Computed values

With OFR2, we obtain for Hg substituting for Al (5-fold site) in Ca2Au4AgAl3 (C222) (1 in 9) a near-Fermi-level density of states (DOS, window half-width ≈ 0.4 eV) of 0.415 states/eV per atom. Calculations on an Al atom occupying a Li lattice site (Al_Li) in EuLiH3 (Pm-3m, no. 221) (on 1 of 7 sublattice sites) with HSE03 yield a near-Fermi-level density of states (DOS, window half-width ≈ 0.4 eV) of 0.115 states/eV per atom, a near-EF spin polarization of 80.55 %, a total spin magnetic moment of the cell of 50.93 μ_B and a largest local magnetic moment (spin contribution) of 6.954 μ_B. With r²SCAN+SOC, we obtain for FeCrRhRuP4 (Pm, no. 6) a near-Fermi-level density of states (DOS, window half-width ≈ 0.4 eV) of 0.468 states/eV per atom, a largest local magnetic moment (spin contribution) of 0.880 μ_B and a maximum on-site orbital magnetic moment (absolute value) of 0.017 μ_B. Calculations on an In atom occupying an Al lattice site (In_Al) (10-fold site) in Al3Zr2 (Fdd2, no. 43) (on 1 of 18 sublattice sites) with r²SCAN+SOC yield a near-Fermi-level density of states (DOS, window half-width ≈ 0.4 eV) of 0.524 states/eV per atom. Calculations on Bi8Pt4Pd3Ni (P-3m1, no. 164) with PBEsol yield a near-Fermi-level density of states (DOS, window half-width ≈ 0.4 eV) of 0.497 states/eV per atom and a mixing energy relative to NiPtBi2 and PdPtBi2 in the P-3m1 structure of 6.688 meV atom⁻¹. With PBEsol, we obtain for AlZr2HfC (Cmc21, no. 36) a near-Fermi-level density of states (DOS, window half-width ≈ 0.4 eV) of 0.677 states/eV per atom and a mixing energy relative to Zr3AlC and Hf3AlC in the Cmcm structure of 0.588 meV atom⁻¹. Calculations on a Sn atom occupying an Al lattice site (Sn_Al) in AlRu4Sc2Mg (P4/mmm, no. 123) (on 1 of 4 sublattice sites) with MS-B86bl yield a near-Fermi-level density of states (DOS, window half-width ≈ 0.4 eV) of 0.991 states/eV per atom. With SG4, we obtain for Cu4InSn2Bi (Pmm2) a near-Fermi-level density of states (DOS, window half-width ≈ 0.4 eV) of 0.331 states/eV per atom and a mixing energy relative to Cu4Sn3Bi and Cu4In3Bi in the Pmm2 structure of -10.01 meV atom⁻¹. With PBEsol, we obtain for Ru substituting for Sb in In4N2PSb (Amm2) (1 in 4) a near-Fermi-level density of states (DOS, window half-width ≈ 0.4 eV) of 0.225 states/eV per atom. Calculations on an Al atom occupying a Pt lattice site (Al_Pt) in Ga2Zn2Pt2Mg (R-3m, no. 166) (on 1 of 8 sublattice sites) with r2SCAN yield a near-Fermi-level density of states (DOS, window half-width ≈ 0.4 eV) of 0.274 states/eV per atom. Calculations on NiIrCa (C2/m, no. 12) with mBEEF yield a near-Fermi-level density of states (DOS, window half-width ≈ 0.4 eV) of 0.686 states/eV per atom. Calculations on a Pd atom occupying a Pt lattice site (Pd_Pt) in PtRh4Mg5 (P4/mmm, no. 123) (on 1 of 4 sublattice sites) with SOGGA yield a near-Fermi-level density of states (DOS, window half-width ≈ 0.4 eV) of 0.643 states/eV per atom.